Q: What does DFT (r2SCAN) give for LuIr2BeSi (No. 107)?
A: The density is 13.01 g/cm^3, the signed distance to the hull of all other phases (positive above) is 14 meV/atom, the cohesion energy is 6.34 eV/atom and the density of states at the Fermi energy is 0.35 per eV per atom.

Q: What does DFT (r2SCAN) give for anatase IrO2 (No. 141)?
A: The largest local moment is 0.08 μB, the magnetic polarization J is 0.06 T and the spin polarization ratio at the Fermi energy (absolute value) is 21 %.